Simulation summary

## organosilicate glass (SiCOH) with CH2 as a quarter of its bridges (modelled as Si32C16O48H32), one CH4 molecule, at one cell's bottleneck, centred 1.63 Å from the nearest atom of the undisturbed glass, closest contact H to H 1.97 Å
r2SCAN+rVV10 results
remark: not checked against measurements; the glass is a bond-switching model; one of the path's saddles is unconfirmed, so the barrier may be too low
permeation energy barrier ΔE_perm (top of the easiest pathway through the glass, with the free gas as zero): 0.34 eV
diffusion barrier (highest point on the lowest-barrier path through the glass, relative to the lowest-energy site): 0.65 eV
ZPVE contribution to the permeation energy barrier: 0.09 eV

## alumina, primary Al recoil, corundum lattice, 190-atom box at 0 K, 27.1 eV transferred to an atom with 6 bonds to O, knock-on direction roughly 3° from [0001], 46° from heading straight at a bonded atom, Al atom 2.6 Å ahead lying 0.1 Å off the initial line of flight, single simulation
PBEsol on r2SCAN geometries results
remark: not checked against measurements
maximum potential energy along the trajectory relative to the perfect crystal: 16.83 eV